r2SCAN gives Al1 In2 N3 (P3m1, no. 156) (pressure: 5 GPa) an a-axis lattice constant of 3.344 angstrom, a c of 8.319 angstrom, a theoretical density of 6.155 g/cm3, a ⟨dNN⟩ of 1.999 angstrom, a shortest Al–neighbor distance in the first coordination shell of 1.841 angstrom and a maximum first-shell bond length around aluminum of 2.002 angstrom.
PBEsol gives LaZnPb (P63mc) a theoretical density of 8.868 g/cm3, a ⟨dNN⟩ of 2.956 angstrom, an a-axis lattice constant of 4.763 angstrom, a c of 7.844 angstrom and a mean bond length between the Zn site and its 7 nearest neighbours of 3.106 angstrom.
r2SCAN gives Ca2ZnO2ClBr (I4mm) (on the lattice of Sr2ZnO2ClBr) a lowest q = 0 optical phonon frequency ν_opt (minus sign if imaginary) of 67.55 cm⁻¹, an average electronic part of the relative permittivity of 3.515, a long-wavelength refractive index n∞ averaged over polarisation directions of 1.875 and an optical birefringence (extraordinary minus ordinary) of -0.029.
r2SCAN gives TiNi2 (Fd-3m) (-0.8% uniaxial strain along [001]) a mean atomic volume of 12.2 Å³ per atom.
SevenNet-0+D3(BJ) (machine-learned potential) gives Hf2SnGeO8 (C222) a mean atomic volume of 13.2 Å³ per atom.
r2SCAN gives ordered Mg0.5Cd0.5O (R3m, no. 160) (pressure: 4 GPa) a lowest q = 0 optical phonon frequency ν_opt (minus sign if imaginary) of 78.97 cm⁻¹.
r2SCAN predicts that F4 O1 Rb2 S1 Te1 (Cm, no. 8) has a mean shortest distance from O to any other atom of 1.800 angstrom and a mean shortest distance from S to any other atom of 2.276 angstrom.
MS2 gives Cu1 Ni3 (P4/mmm, no. 123) a D(E) averaged from about 0.2 eV below to about 0.2 eV above EF of 0.843 states/eV per atom, a Fermi velocity averaged over the Fermi surface of 3.409 10⁵ m/s, a spin polarization near EF of -61.57 % and a largest on-site spin moment of 0.767 μ_B.